Simulation summary

Task: estimate the r2SCAN+rVV10 result for CH6LiN5O5 (space group P21/c).
Answer: hole effective mass along [010] 9.5 m0 and effective mass of holes at 4° to the ab-plane normal 36 m0

Task: estimate the r2SCAN result for AcAgCr2O8 (space group P-3m1).
Answer: hole effective mass in the ab plane 4.6 m0 and hole eff. mass (c direction) 11 m0

Task: estimate the r2SCAN result for Fr3Cm(PO4)2 (space group P-3m1).
Answer: hole effective mass in the ab plane 8.1 m0 and hole eff. mass (c direction) 35 m0

Task: estimate the r2SCAN+U result for GdNiO3Rb (space group Cmcm).
Answer: hole eff. mass (c direction) 1.8 m0 and hole effective mass along the a axis 27 m0